According to one-shot HSE06 on r2SCAN+rVV10 orbitals and geometries, a free-standing (111) film of 5 cation layers cut from polar orthorhombic (Pca21) Hf0.5Zr0.5O2 (polar axis c, Hf and Zr in alternate planes, with 1 NH3 taken up on each face per 45 Å² cell) (remark: not checked against measurements; includes the effect of the field from its faces' net charge) has a surface excess energy per unit area relative to the parent crystal and gaseous NH$_3$ at 0 K, averaged over both sides of 0.874 J m-2, an energy with respect to the bulk monoclinic (P21/c) phase and isolated NH$_3$ at 0 K of 313.7 meV per cation and an adsorption energy per NH$_3$ relative to the bare film (negative if favorable) of -1.193 eV.
At the r2SCAN on r2SCAN+rVV10 geometries level, an unsupported 8-cation-layer ZrO$_2$ (100) slab cleaved from the tetragonal P42/nmc phase (3.6 × 3.6 × 5.2 Å cell setting, -3% equibiaxial strain, adsorbate-free) (remark: not checked against measurements; the film left that phase as it relaxed, and what it became depends on the search) shows a surface excess energy per unit area, averaged over both sides and referenced to the equally strained crystal of 1.215 J m-2, an energy with respect to strain-free monoclinic bulk (P21/c) of 488.6 meV per cation and an absolute difference in E$_{vac}$ between the top and bottom surfaces of 0.00 eV.
According to LDA on r2SCAN+rVV10 geometries, an unsupported 8-cation-layer HfO$_2$ (001) slab cleaved from the tetragonal P42/nmc phase (hkl for a 3.6 × 3.6 × 5.2 Å cell, adsorbate-free, in-plane cell optimized, areas quoted as cleaved) (remark: not checked against measurements; the film left that phase as it relaxed, and what it became depends on the search) has a surface excess energy per unit area relative to the parent crystal, averaged over both sides of 1.156 J m-2, an energy difference E − E$_m$ (m: bulk monoclinic P21/c phase) of 343.9 meV per cation and an absolute difference in E$_{vac}$ between the top and bottom surfaces of 0.00 eV.